Simulation summary

Formula  System  Method  ¹⁷O Fermi contact term [MHz]  Electron–nuclear dipolar coupling constant T for ¹⁷O (A∥ = A_iso + 2T) [MHz]  ¹⁷O quadrupolar coupling constant C_Q [MHz]  EFG asymmetry parameter η  Voronoi atomic spin population ρ [electrons]  PAW-sphere s spin population of the atom [electrons]
α-aluminum oxide  complex formed by a N-for-O substitution and Cu in an interstitial position, charge +3, spin 3/2, about C1 symmetry, nucleus: O with 4 Al at 1.90 to 2.09 Å and 1 Cu at 1.98 Å, 3.9 Å from the atom with the most spin  HSE06  -7.93  -5.36  2.35  0.64  0.079  0.003